First-principles data

Pb3O4(100) [Pbam]/ZnTe(110) [F-43m] interface
functional: r²SCAN+rVV10
work of separation (WoS): 0.454 J m-2
shortest interfacial contact distance: 1.92 Å
interfacial dipole: 0.134 eV

Fm-3m BaO(100) on P-43m Cu3TaSe4(100)
functional: r²SCAN+rVV10 with HSE06 band edges
valence band discontinuity ΔEv (positive if higher in the film): 0.0447 eV
conduction band discontinuity ΔEc (positive if higher in the film): 0.877 eV

P42/nmc ZrO2(100) on F-43m SiC(110)
functional: r²SCAN+rVV10
work of separation (WoS): 2.33 J m-2
shortest interfacial contact distance: 1.71 Å
interfacial dipole: -3.17 eV

Ag2BaS2(10-11) [P-3m1]/CsPbBr3(010) [Pnma] stack
functional: r²SCAN+rVV10 with HSE06 band edges
valence band discontinuity ΔEv (positive if higher in the film): 0.363 eV
conduction band discontinuity ΔEc (positive if higher in the film): 0.683 eV

R-3m RbHoS2(10-14) on P63mc CdS(11-20), fit 4
functional: r²SCAN+rVV10 with HSE06 band edges
remark: 4f levels left out
valence band discontinuity ΔEv (positive if higher in the film): 0.526 eV
conduction band discontinuity ΔEc (positive if higher in the film): 1.49 eV

ZnO(10-10) [P63mc]/MoTe2(0001) [P63/mmc] stack
functional: r²SCAN+rVV10 with HSE06 band edges
valence band discontinuity ΔEv (positive if higher in the film): -1.60 eV
conduction band discontinuity ΔEc (positive if higher in the film): -0.282 eV

Au(100) [Fm-3m]/SrSnO3(010) [Pnma] interface
functional: r²SCAN+rVV10
remark: this method failed a lab check: work of separation
work of separation (WoS): 1.19 J m-2

Ba2SnO4(001) [I4/mmm]/ZrO2(001) [P42/nmc] stack
functional: r²SCAN+rVV10 with HSE06 band edges
valence band discontinuity ΔEv (positive if higher in the film): 3.55 eV
conduction band discontinuity ΔEc (positive if higher in the film): 2.27 eV

NdRhO3(100) [Pnma]/AlP(110) [F-43m] stack
functional: r²SCAN+rVV10 with HSE06 band edges
remark: 4f levels left out
valence band discontinuity ΔEv (positive if higher in the film): -0.0415 eV
conduction band discontinuity ΔEc (positive if higher in the film): -0.0442 eV

Y3Ge4(001) [Cmcm]/GaN(110) [F-43m] interface
functional: r²SCAN+rVV10
remark: this method failed a lab check: work of separation
work of separation (WoS): 1.97 J m-2

Fm-3m AgBr(110) on Im-3 IrP3(110), fit 2
functional: r²SCAN+rVV10
work of separation (WoS): 1.27 J m-2
shortest interfacial contact distance: 2.39 Å
interfacial dipole: 0.539 eV

Mo3Sn gate on ZrO2
functional: r²SCAN with HSE06 band edges
remark: a learned potential made the glass; doubtful
Schottky barrier to the valence band: 3.74 eV